With PBEsol, we obtain for rock-salt CaSe (Fm-3m) (-3% biaxial strain in the (001) plane, other dimensions held) (remark: doubtful) an average electron effective mass of 0.35 m0.
With vdW-DF-cx, we obtain for calcite LuBO3 (R-3c) a hole effective mass (harmonic mean over directions) of 1.248 m0.
With r2SCAN, we obtain for the Hf-Cu-Al compound Hf₂CuAl (P4/mmm) an E_f of -0.25 eV atom⁻¹.
With PBEsol, we obtain for barium carbonate (BaCO₃) (R3m) (+4.5% [0001] uniaxial strain, lateral dimensions fixed) an E(ε) − E(0) of 3.095 meV per atom and a uniaxial stress σ (positive in tension) of 1.744 GPa.